Computed values

When SiH2Cl2/RhSi(011) (MnP-type, b < a < c setting, Si-terminated) with 10.1 F/nm² preadsorbed (slab cell with a surface area of 1.58 nm²) is calculated with rev-vdW-DF2 (remark: the surface itself rearranges; the layer rearranges into a lower form than its reference; the layer has a lower arrangement that the search missed; may include a further rebuilding of the surface), the net Bader charge on the adsorbate is 0.13 e, the work function change on adsorption is -0.20 eV and the highest harmonic wavenumber of the adsorbate is 2252 cm-1.

When thermal ALD of Cu on Cu(111) from [Cu(iPr-amd)]2, then H2O2 (doses: 10 Pa for 2 s then 100 Pa for 10 s, with 5 s purges, iPr-amd: N,N'-diisopropylacetamidinate) is calculated with a mean-field microkinetic model on RPBE//rev-vdW-DF2 (worse than guessing on published processes) (remark: this model missed its lab check; the precursor already loosens a ligand as it lands; the model has no sink for the precursor's carbon, so any that stays limits growth; saturation is unsure, as dense layers rebuild the surface; no growth of Cu, with solid C favoured; that may be false, as this functional puts deposition too far uphill), the net Cu growth per cycle (300 °C) is 0.00 atoms/nm² and the net Cu growth per cycle (400 °C) is 0.00 atoms/nm².

We ran DD-PBE0 on HSE06 geometries on Mg on Hf's site next to Si on Hf's site in monoclinic HfO2 (space group P21/c) (charge -1, spin 1/2, about C1 symmetry, nucleus: Hf with 7 O at 2.06 to 2.24 Å, 3.06 Å from the atom with the most spin) (remark: this charge is never the stable one) and found that its net spin on the atom (in its Voronoi cell) is -0.004 electrons.

When an N atom (in C2H6N; bonded to 2 C, and to Zr of the surface; N-C 1.43 to 1.45 Å, N-surface Zr 2.13 Å) of the adsorbed product of the step Hf(NMe2)3* → Hf(NMe2)2* + NMe2* (earlier: Hf(NMe2)4 dissociates at its bond to NMe2) on bare (-111) surface of monoclinic ZrO2 (adsorption density 0.75 nm⁻²) is calculated with HSE06 ΔSCF on r2SCAN+rVV10 geometries (remark: not checked against measurements; the product may have lower forms), the core-level N 1s binding-energy shift (relative to N bonded to 2 C and Hf in gaseous Hf(NMe2)4) is -0.32 eV.

When Gd on Ga's site in beta-Ga2O3 (space group C2/m) (octahedral Ga site, neutral, 1e20 defects/cm³, averaged over directions) is calculated with HSE06 (partly with r2SCAN force constants) + T-matrix and Boltzmann transport (remark: the same calculation in r2SCAN missed its lab check), the lattice thermal conductivity at 300 K (free paths limited by boundaries to 20 nm) is 4.88 W/(m K), the lattice thermal conductivity at 300 K (free paths limited by boundaries to 100 nm) is 7.10 W/(m K) and the lattice thermal conductivity at 300 K (free paths limited by boundaries to 1000 nm) is 10.0 W/(m K).

When the band of the symmetric Si-C stretch of CH3 bonded to Si (mixed with the symmetric Si-O stretch of O bonded to two Si; one mode per cell) at the reacting site before the step O-SiMe3* + AlMe3 → O-AlMe2* + SiMe4 (earlier: SiMe3(NMe2) binds at O-H and loses NMe2 as HNMe2) on SiO2(101) (α-cristobalite, 4.9 single silanols/nm²) (1.6 nm² per periodic cell) is calculated with DFT-PBEsol (remark: not checked against measurements; less sure, as it couples to atoms that were held), the infrared intensity (per cell, field normal to the surface) is 5.0 km/mol.

We ran B2GP-PLYP-D3(BJ)//ωB97X-D3(BJ) on the gas-phase dissociative ionization e⁻ + TiPh(OMe)3 → TiPh(OMe)2 + OCH3⁺ (rearranged) + 2 e⁻ (remark: not checked against measurements) and found that its thermochemical threshold energy at 0 K is 11.62 eV.

When a nearest-neighbor Ga(Al)–N(i) pair in AlN (+1 charge state, spin-1, near-Cs symmetry) is calculated with DD-PBE0 on HSE06 geometries (remark: such values missed their lab check; not corrected for spin contamination; values under 150 MHz may be the supercell's), the zero-field splitting D (spin-spin part only) is 18671 MHz and the size of the zero-field splitting E (spin-spin part only) is 27 MHz.

When the gas-phase proton-transfer reaction WCl5 + HBr → WBrCl4 + HCl is calculated with transition-state theory with Eckart tunneling on r2SCAN-D4//ωB97X-D3(BJ) (remark: the same calculation in ωB97M-V missed its lab check on rates; strong spin-orbit coupling is left out), the log10 of the rate constant in cm³ molecule⁻¹ s⁻¹ (100 °C, high-pressure limit) is -13.4, the log10 of the rate constant in cm³ molecule⁻¹ s⁻¹ (200 °C, high-pressure limit) is -13.3, the log10 of the rate constant in cm³ molecule⁻¹ s⁻¹ (300 °C, high-pressure limit) is -13.2 and the log10 of the rate constant in cm³ molecule⁻¹ s⁻¹ (400 °C, high-pressure limit) is -13.1.

When a V_O–H complex near the a-Al2O3/β-Ga2O3(-201) interface (5.0 Å into the a-Al2O3 from interface 1) is calculated with DFT (r2SCAN) (remark: one site in one model; a lower structure may be missing; not checked against measurements), the binding energy (positive if bound) relative to interstitial H 5.3 Å into the amorphous Al2O3 (Fermi level at the CBM of β-Ga2O3) is 0.34 eV.

We ran optB86b-vdW on r2SCAN geometries on Hf dissolved in WSi2 (space group I4/mmm) (chemical-potential range limited by precipitation of the pure elements or by vacancies forming spontaneously, without other compounds as competing phases) (remark: the same calculation in r2SCAN missed its lab check; may not be converged with the cell's size; this route is in doubt) and found that its equilibrium activation energy of diffusion by W vacancies, from its most stable site (W-rich) is 9.34 eV and its equilibrium activation energy of diffusion by W vacancies, from its most stable site (Si-rich) is 8.42 eV.

When an O vacancy in amorphous In-Ga-Zn oxide (In:Ga:Zn = 2:1:2) (161-atom sample no. 7) is calculated with HISS + transition-state theory with r2SCAN prefactors (remark: a learned potential made the glass; not checked against measurements), the log10 of the defect's diffusivity in cm²/s (at 100 °C, Fermi level at the conduction band minimum, with trapping at charge 0) is -25.0, the log10 of the defect's diffusivity in cm²/s (at 200 °C, Fermi level at the conduction band minimum, with trapping at charge 0) is -19.6 and the log10 of the defect's diffusivity in cm²/s (at 300 °C, Fermi level at the conduction band minimum, with trapping at charge 0) is -16.2.

We ran PW6B95-D3(BJ)//ωB97X-D3(BJ) on the gas-phase ligand exchange MgCp2 + AlCl3 → MgCpCl + AlCpCl2 (remark: not checked against measurements) and found that its reaction enthalpy at 298 K is 0.1 kJ/mol.

When a nearest-neighbor Hf(Y)–H(i) pair in cubic Y2O3 (q = 0, point group C1) is calculated with HSE06 at r2SCAN's lattice, the mean distance from H to 4 Y neighbours (for the defect's H) is 2.316 Å.

When aqueous-phase scission of the silicon–nitrogen bond in SiF3-NHCH3 (a molecular model for SiCN) by the HF2⁻ ion (3 additional explicit water molecules, 1 M etchant, associative pathway, not the lowest path found) is calculated with DLPNO-CCSD(T)/CBS//B3LYP-D4 plus ωB97M-V/SMD solvation (remark: this method missed its lab check; ωB97M-V's Si-N barriers are far below those from measured etch rates), the Gibbs energy barrier at 25 °C (largest rise from the reactants or any minimum reached first) is 59.9 kJ/mol.

We ran DFT (r2SCAN) on a Zn atom (bonded to 4 O; 3.97 Å from the defect) at interstitial H (charge -1; as a hydroxyl; nearest metals Zn at 2.3 Å, Zn at 2.4 Å, Zn at 2.5 Å, In at 2.9 Å and Zn at 2.9 Å) in a-InGaZnO (In:Ga:Zn = 5:1:6) (remark: such values missed their lab check; a learned potential made the glass; it may ionize in a larger cell; metals trap two of the electrons, and in HSE06 such forms are almost never as stable as charge +1; includes a lasting rearrangement of the glass) and found that its quadrupole coupling C_Q of ⁶⁷Zn is 19.1 MHz and its field-gradient asymmetry η is 0.12.

We ran DFT (LDA) on perovskite (BaTiO3)_8 containing 2 substitutional Pb at Ba positions (single SQS supercell, relaxed to zero stress, Cm symmetry, pseudocubic lattice with a ≤ b ≤ c, monodomain at 0 K, strain clamped) (remark: the same calculation in r2SCAN+rVV10 missed its lab check; seems to include a switch that may be irreversible; the cell is polar, so this may be a frozen ferroelectric's response) and found that its permittivity between fields of ±1 MV/cm (along b) is 258, its polarization induced by 1 MV/cm (along b, in the stiffer sense) is 11.30 μC/cm², its energy density stored at 1 MV/cm (along b, in the stiffer sense) is 4.64 J/cm³, its polarization induced by 1 MV/cm (along b, in the softer sense) is 34.21 μC/cm² and its energy density stored at 1 MV/cm (along b, in the softer sense) is 6.30 J/cm³.

When Al diffusion along the coherent interface of Cu(111) with two sheets of h-BN (matched at 1:1 surface cells, rotated by 0°, BN strained by 0.7% and 0.7%) is calculated with r2SCAN+rVV10 (remark: the same calculation in r2SCAN missed its lab check; an idealized interface), the migration barrier of the pair of substitutional Al and a vacancy on Cu sites (along [-101]) is 0.75 eV, the migration barrier of the pair of substitutional Al and a vacancy on Cu sites (along [1-21]) is 0.75 eV, the migration barrier of the Al interstitial or interstitialcy (along [-101]) is 1.15 eV and the migration barrier of the Al interstitial or interstitialcy (along [1-21]) is 1.15 eV.

We ran HSE06 on r2SCAN geometries on an O atom (bonded to 2 In and 2 Zn; 3.80 Å from the defect) at an O vacancy holding one H (charge -1; as H on metal; the missing O was bonded to 1 In and 3 Zn; nearest metals Zn at 1.9 Å, Zn at 2.0 Å, Zn at 2.1 Å, In at 2.2 Å and Zn at 3.1 Å) in indium zinc oxide (amorphous, 1 In per 3 Zn) (remark: such values missed their lab check; a learned potential made the glass; it may ionize in a larger cell; metals trap two of the electrons, and in HSE06 such forms are almost never as stable as charge +1) and found that its quadrupole coupling C_Q of ¹⁷O is 3.64 MHz.

When the bimolecular gas-phase exchange WH2F4 + SiH4 → WH3F3 + SiH3F is calculated with transition-state theory with Eckart tunneling on ωB97M-V//ωB97X-D3(BJ) (remark: not checked against measurements; a structure keeps a stray imaginary mode), the log10 of the rate constant in cm³ molecule⁻¹ s⁻¹ (100 °C, high-pressure limit) is -15.6, the log10 of the rate constant in cm³ molecule⁻¹ s⁻¹ (200 °C, high-pressure limit) is -15.1, the log10 of the rate constant in cm³ molecule⁻¹ s⁻¹ (300 °C, high-pressure limit) is -14.7 and the log10 of the rate constant in cm³ molecule⁻¹ s⁻¹ (400 °C, high-pressure limit) is -14.5.

We ran r2SCAN+rVV10 on a neutral Zn atom on In's site in clean InN(0001)-2×2 with In adatoms (1.30 nm² cell) (remark: the polar slab has an unscreened field; the reference's carrier lies at the surface, so it depends on that one's depth) and found that its mean length of the Zn atom's bonds to the host (in an adatom's place) is 2.78 Å, its mean length of the Zn atom's bonds to the host (in the top atomic layer (a threefold site)) is 1.98 Å, its mean length of the Zn atom's bonds to the host (in the third atomic layer) is 2.08 Å and its mean length of the Zn atom's bonds to the host (in the fifth atomic layer) is 2.07 Å.

When F on O's site next to La on Zr's site in ZrSiO4 (space group I41/amd) (charge +1, spin 1/2, about C1 symmetry, nucleus: Si with 4 O at 1.61 to 1.66 Å, 2.87 Å from the atom with the most spin) is calculated with PBEsol on HSE06 geometries (remark: the defect's images may have set the spin's place), the net spin on the atom (in its Voronoi cell) is -0.002 electrons.

We ran r2SCAN+rVV10 on an In atom (bonded to 3 Cl, and to 3 O of the surface) of intact adsorbed InCl3 on pristine (0001) facet of α-phase Al2O3 (adsorption density 0.73 nm⁻²) and found that its bond length In-Cl is 2.51 Å, its bond length In-O (to the surface) is 2.18 Å and its height above the adsorbate-free surface's top heavy atom is 1.5 Å.

We ran r2SCAN+rVV10 on the band of the antisymmetric deformation of CH3 bonded to N (3 modes per cell) at the reacting site after the step SiMe3(NMe2) → SiMe3* + NMe2* on Mo(110) with 0.5 ML O in threefold hollows, (2×1) (1.1 nm² per periodic cell) (remark: such values missed their lab check in r2SCAN+rVV10; the product may have lower forms) and found that its harmonic wavenumber of the band's lowest mode is 1450 cm-1 and its harmonic wavenumber of the band's highest mode is 1481 cm-1.

We ran rev-vdW-DF2 on the reaction Rh(acac)(cod)* → Rh(acac)* + cod* on Rh(211) precovered with 5.6 Al per nm² (1.78 nm² cell, acac: acetylacetonate, cod: 1,5-cyclooctadiene) and found that its Rh-C distance in the transition state (breaking bond) is 2.57 Å, its magnitude of the transition state's imaginary frequency (rigid slab) is 50 cm-1, its net Bader charge on the adsorbate in the transition state is -2.04 e and its zero-point correction to the forward barrier is -0.03 eV.

We ran LAK with a full core hole on r2SCAN geometries on an O atom (of a hydroxyl; neighbours Ga at 1.88 Å (which has 4 O), Ga at 1.91 Å (5 O); H at 0.997 Å; 1.0 Å from the defect) at interstitial H (charge +1; as a hydroxyl; nearest metals Ga at 2.5 Å, Ga at 2.6 Å, Ga at 2.6 Å, Ga at 2.7 Å and Ga at 3.3 Å) in amorphous Ga-Zn oxide (Ga:Zn = 5:1) (remark: such values missed their lab check; a learned potential made the glass; includes a lasting rearrangement of the glass) and found that its shift of the onset of the O K-edge absorption (relative to the same atom without the defect) is 0.89 eV and its shift of the centroid of the O K-edge absorption (relative to the same atom without the defect) is 1.15 eV.

We ran r2SCAN+rVV10 on rev-vdW-DF2 geometries on an ordered monolayer of the alcohol C8H18O (R-OH → RO* + ½ H2, R = octyl) on clean Ir(111) single-crystal surface (coverage 4.49 molecules nm⁻², 2 per surface cell) (remark: this kind of calculation missed its lab check; such changes were mostly too negative) and found that its change in work function on coating is -0.98 eV.

We ran harmonic transition-state theory on r2SCAN+rVV10//rev-vdW-DF2 on the reaction Ta((CH3)3CN)(N(CH3)2)3(NH2)* → Ta((CH3)3CN)(N(CH3)2)3* + NH2* on N-terminated ε-TaN(10-11) (remark: the same calculation in rev-vdW-DF2 missed its lab check on barriers) and found that its log10 of the forward rate constant in s⁻¹ (200 °C) is 9.5, its log10 of the forward rate constant in s⁻¹ (300 °C) is 9.9, its log10 of the forward rate constant in s⁻¹ (400 °C) is 10.2 and its log10 of the backward rate constant in s⁻¹ (300 °C, per site at unit coverages) is 0.6.

We ran transition-state theory with Eckart tunneling on CCSD(T)//ωB97X-D3(BJ) on the gas-phase proton-transfer reaction WO2(CH3O)Cl + CH3OH → WO2(CH3O)2 + HCl (remark: the same calculation in ωB97M-V missed its lab check on rates; its basis overbinds saddles with such heavy atoms, so the barrier is probably too low) and found that its log10 of the rate constant in cm³ molecule⁻¹ s⁻¹ (100 °C, high-pressure limit) is -17.6, its log10 of the rate constant in cm³ molecule⁻¹ s⁻¹ (200 °C, high-pressure limit) is -17.1, its log10 of the rate constant in cm³ molecule⁻¹ s⁻¹ (300 °C, high-pressure limit) is -16.6 and its log10 of the rate constant in cm³ molecule⁻¹ s⁻¹ (400 °C, high-pressure limit) is -16.3.

We ran r2SCAN on r2SCAN+rVV10 geometries on a Si atom (bonded to 2 N and 2 C) of intact adsorbed SiMe2(NMe2)2 on uncovered (111) face of aluminum (adsorption density 0.91 nm⁻²) and found that its Bader charge of Si (ground state) is 2.91 e.

We ran HISS on a vacancy of O next to a vacancy of Zr in HfZrO4 (space group Pc) (on the O site with 1 Hf + 2 Zr neighbours at a mean 2.11 Å, net spin 0 μB at charge 0 and 1 μB at charge -1) (remark: one charge is never the lowest (negative U); the host also self-traps holes; such values missed their lab check) and found that its vertical photoionization energy (hole release from charge 0) is 6.41 eV.

We ran r2SCAN+rVV10 with HSE06 band edges on Ag(i) in InSb (Δμi = 0 for all elements, relative to the elemental phases) (remark: an unsure finite-size correction; a lower state may be missing; not checked against measurements) and found that its formation energy with Fermi level in mid gap is 0.76 eV and its most stable charge with Fermi level in mid gap is 1 e.